Calculated properties

With hybrid DFT (HSE06), we obtain for alpha-alumina (R-3c) a magnetization M of 0.0 Bohr magnetons per atom. With r2SCAN+rVV10, we obtain for zirconium tungstate (C2/m) a magnetization M of 0.0 Bohr magnetons per atom. With HSE06+D3, we obtain for germanium disulfide (P6_3mc) a magnetization M of 0.0 Bohr magnetons per atom. Calculations on O4Ti3 (I4/mmm) with DFT (r2SCAN) yield a magnetization M of 0.0 Bohr magnetons per atom.